Calculated properties

At the LDA level, Ag2Al2STe3 in Pc, monoclinic (P1-type order, 42% pairs of dissimilar atoms) shows an electron effective mass of 0.14 m_e.
At the r²SCAN+rVV10 level, BaZrGeO5 in C2/c shows an electron effective mass of 0.56 m_e.
At the LDA level, α-oxygen (O) (-4.5% (100) biaxial strain, out-of-plane dimension fixed) (remark: doubtful: the cells may differ in a second way, such as a distortion that only some of them made, so their differences needn't come from the stated change) shows an electron effective mass of 2.65 m_e.
At the PBEsol level, chalcopyrite CuAlTe2 (uniaxial strain ε = +0.8% along [100]) shows an electron effective mass of 0.10 m_e.
According to PBEsol, Y2S3 in Ia-3, cubic has an electron effective mass of 0.56 m_e.
According to LDA, CClN in I4mm has an electron effective mass of 1.19 m_e.
At the r²SCAN+D3(BJ) level, GeH3BCl5NSi in P2_1/m, monoclinic (under 1 GPa pressure) shows an electron effective mass of 2.32 m_e.
According to LDA, InAlPAs in P3m1 has an electron effective mass of 0.09 m_e.
At the rVV10 level, C10H14O4Pt in P-1, triclinic (remark: doubtful) shows an electron effective mass of 2.81 m_e.
According to r2SCAN, HfZrSi4C6 in Cm (+2% biaxial strain in the (001) plane, other dimensions held) has an electron effective mass of 0.34 m_e.
At the r²SCAN+D3(BJ) level, AgGaP2Se6 in P-31c, trigonal ((0001) biaxial strain, ε = +1%) shows an electron effective mass of 0.21 m_e.
According to rev-vdW-DF2, Lu2S3 in R-3m (+2% biaxial strain in the (0001) plane) has an electron effective mass of 0.57 m_e.
At the r²SCAN+D3(BJ) level, Ag2CdSiS2Se2 in C2, monoclinic (ε = +1.6% along [010], all other strain components zero) shows an electron effective mass of 0.17 m_e.
According to HSE06+D3(BJ), C5H8F4N2O in C2/c, monoclinic (+1.5% (001) biaxial strain, out-of-plane dimension fixed) (remark: doubtful) has an electron effective mass of 2.29 m_e.
According to HSEsol+SOC, NaBa4Ta3O12 in Im-3m, cubic (applied [110]–[001] shear of +1.5%) (remark: doubtful: the result may have an error that comes from the set-up or the analysis) has an electron effective mass of 0.76 m_e.
According to HSE06, Al5InNP3As2 in Pm has an electron effective mass of 0.22 m_e.